First-principles data

| crystal | space group | theory | net magnetic moment μ [μB per atom] |
|---|---|---|---|
| Ba2Br6Ra | P-62m, No. 189 | r2SCAN+rVV10 | 0.00 |
| Mg5PtRh2 | P4/mmm, No. 123 | r²SCAN | 0.00 |
| HfMg2O4 | Fd-3m, No. 227 | r²SCAN | 0.00 |
| AlHfPd | P-62m, No. 189 | r²SCAN | 0.00 |